Computed values

amorphous InGaZnO4, nearest metal to an H on metal at an O vacancy holding one H (charge +1); r²SCAN (remark: such values missed their lab check; a learned potential made the glass; some sites include a lasting rearrangement of the glass); average magnitude of C_Q(⁷¹Ga) over 22 such Ga sites 14.4 MHz; minimum absolute ⁷¹Ga quadrupolar coupling constant C_Q among 22 sites where that atom is Ga 5.6 MHz; absolute ⁷¹Ga C_Q (highest of 22 sites where that metal is Ga) 21.5 MHz; 1σ scatter in the magnitude of C_Q(⁷¹Ga) over 22 sites occupied by Ga 4.6 MHz; size of the quadrupole coupling C_Q of ⁷¹Ga (mean over the 15 sites where it's bonded to 3 O and 1 H) 12.9 MHz; size of the quadrupole coupling C_Q of ⁷¹Ga (mean over the 7 sites where it's bonded to 4 O and 1 H) 17.7 MHz